Q: What does r²SCAN+rVV10 give for an N atom (bonded to 2 H and N, and to Si of the surface) of intact adsorbed N2H4 on bare Si0.5Ge0.5(100), with buckled dimers (p(2×2)) (coverage 0.82 per nm²) (remark: one random arrangement of the alloy)?
A: The r(N-H) is 1.02 Å, the r(N-N) is 1.46 Å, the N–Si bond length to the surface is 1.94 Å and the height above the topmost non-hydrogen atom of the adsorbate-free surface is 1.1 Å.